Calculated properties

Calculations on TiCrO3 [R3c] with DFT (PBE) yield an atomic volume of 10.1 Å³ per atom.
Calculations on PtPdZn2 [Pmmm] with WC yield an atomic volume of 13.9 Å³ per atom.
Calculations on Pb2AlSbO6 [P4/mmm] with AM05 yield an atomic volume of 12.1 Å³ per atom.
Calculations on CdMnSeTe [Cm] (uniaxial [100] strain of +1.5%) with HSE06 hybrid DFT yield a net magnetic moment μ of 0.00 μ_B/atom.
With DFT (PBEsol), we obtain for chalcopyrite NaPN2 [I-42d] a lowest q = 0 optical phonon frequency ν_opt (minus sign if imaginary) of 146.6 cm^-1, an average high-frequency dielectric constant of 4.052, a long-wavelength index of refraction (isotropic average) of 2.013 and an extraordinary minus ordinary refractive index of -0.015.
Calculations on 4H-zinc sulfide (under biaxial strain of +1.6% in the (0001) plane, other dimensions fixed) with PET-OMat-S+D3(BJ) (machine-learned potential) yield a lowest q = 0 optical phonon frequency ν_opt (minus sign if imaginary) of 58.02 cm^-1.
With DFT (PBEsol), we obtain for B2 AuCd [Pm-3m] (under biaxial strain of +2.4% in the (001) plane, other dimensions fixed) a lowest q = 0 optical phonon frequency ν_opt (minus sign if imaginary) of 103.5 cm^-1.
Calculations on GeSi11 [C222] with PET-OMat-S (machine-learned potential) yield a heat of formation of 0.32 eV/atom.